Calculated properties

- Cr5RhIr6 in #71: r2SCAN orbital-resolved DOS at EF for Cr 3d (eV⁻¹ per Cr atom) 0.79, orbital-resolved DOS at EF for Rh 4d (eV⁻¹ per Rh atom) 0.63, orbital-resolved DOS at EF for Ir 5d (eV⁻¹ per Ir atom) 0.67
- La3Ru2Al3 in C2/m: r2SCAN unscreened free-carrier plasma energy ħω_p 3.02 eV, smallest principal value of unscreened ħω_p 2.37 eV, lowest plasmon energy ħω_pl 13.69 eV, solar absorptance at zero transmittance 43 %, visible transmittance T_vis at a film thickness of 10 nm 23 %, spectral width of the hyperbolic regime 0.00 eV
- La3SbTe2 in #164: r2SCAN+rVV10 elastic modulus c11 99.1 GPa, elastic modulus c12 31.4 GPa, elastic modulus c13 48.7 GPa, elastic modulus c33 80.5 GPa, elastic modulus c44 51.0 GPa, elastic modulus c14 24.7 GPa
- BFO (BiFeO3) in #148: HSE06 largest absolute integrated magnetization in any Fe atomic sphere 4.05 μB, largest absolute integrated magnetization in any O atomic sphere 0.17 μB; vs expt.: BiFeO3 (R3c): ordered moment = 3.75 μB (for Fe)